Q: What does HSEsol give for the (100) facet of Ru1 Si3 Sr1 (space group No. 107) (4.2 Å film)?
A: The calculated band gap is 0.00 eV.

Q: What does r2SCAN give for S5 Si1 Y6 (space group No. 12)?
A: The density of states within about 0.4 eV of the Fermi level is 0.367 states/eV per atom.

Q: What does r2SCAN give for MgSn2Pb2Se5 (space group Cm)?
A: The energy of formation is -0.70 eV/atom.

Q: What does CAM-B3LYP give for Al3 As3 Ga5 P5 (space group No. 1)?
A: The calculated widest gap near the Fermi level is 3.805 eV and the calculated gap between filled and empty levels is 3.805 eV.